Formula, Symmetry, Case, measured, Functional, Remark, Result
ordered Mg0.2Cd0.4Hg0.4Se, R3m, -, -, HSE, -, formation energy per atom -0.70 eV/atom
HgZnSeTe, C2, P1 order with 50% unlike pairs, -, Stillinger-Weber (force field), -, average volume per atom 28.0 Å^3/atom
HfO2, Pbcn, -0.75% uniaxial strain along [001], "unstrained HfO2 (monoclinic, P21/c): band gap 5.8 eV", HSE, -, calculated energy band gap 6.43 eV
Nb2AlC, P63/mmc, constrained to the Zr2AlC lattice, "unstrained Nb2AlC (MAX phase, P63/mmc): band gap 0 eV (a metal, no gap)", PBEsol+DMFT, -, calculated energy band gap 0.00 eV
Sb4TeSe3Cl4, P3m1, "biaxial ε∥ = -2.4%, (0001) plane", -, BEEF-vdW, -, average volume per atom 31.4 Å^3/atom
RbCr5S8, C2/m, "biaxial ε∥ = +0.5%, (001) plane", -, PBEsol+DMFT, -, maximum long-time d-shell magnetic moment in the paramagnetic phase 3.073 μB; maximum equal-time d-shell moment 3.292 μB
LaYAsSb, R3m, -, -, MACE-MPA-0 (machine-learned potential), -, arithmetic mean of the Voigt and Reuss shear moduli 37.30 GPa; Hill-averaged Young's modulus 92.69 GPa; C11 104.7 GPa; C12 31.83 GPa; C13 41.91 GPa; C33 99.33 GPa
LuYMg6, P4/mmm, -, -, PET-OMAD-S (machine-learned potential), -, C44 38.91 GPa; ν_VRH 0.318; aggregate compressional wave velocity VP 4.262 km/s; transverse wave speed cT in a polycrystalline solid 2.203 km/s; Debye temperature from elastic wave velocities 253.5 K
CsRbPtH4, I-4m2, +1% uniaxial strain along [100], -, optB88-vdW, -, calculated min. direct gap 2.508 eV
Sr4AuZn3, Pmm2, -, -, DFT-LDA, doubtful: it includes the strain energy of another functional's geometry, formation energy per atom -0.31 eV/atom
RuCuP, F-43m, -, -, PET-OMat-S (machine-learned potential), -, frequency of the lowest Γ-point optical mode (negative values denote imaginary frequencies) 212.7 cm⁻¹
C34H44, P-1, P = 4.5 GPa, -, r2SCAN+rVV10, doubtful, reciprocal of the direction-averaged inverse hole effective mass 3.240 m_e
Ag2Ga2STe3, P1, P1 order with 58% unlike pairs, -, r²SCAN, -, mass density 5.642 g/cm3; average nearest-neighbor distance 2.487 angstrom; a-axis lattice constant 7.424 angstrom; b 7.510 angstrom; c-axis length 8.647 angstrom
HfZrRuCo, F-43m, -, -, r²SCAN, -, density of states N(E) averaged over approximately EF ± 0.2 eV 0.407 states/eV per atom; average Fermi velocity 4.477 10⁵ m/s; electron spin polarization in an energy window around EF 56.18 %; arithmetic mean of the Voigt and Reuss shear moduli 76.72 GPa; Hill-averaged Young's modulus 199.8 GPa; C11 277.3 GPa
Ti3AsO2, P-3m1, -, -, GGA-PBEsol, -, density of states N(E) averaged over approximately EF ± 0.2 eV 0.800 states/eV per atom
Pb4Hg2S5Se, P3m1, on the lattice of Cd4Hg2S5Se, -, r²SCAN, -, density of states N(E) averaged over approximately EF ± 0.4 eV 0.152 states/eV per atom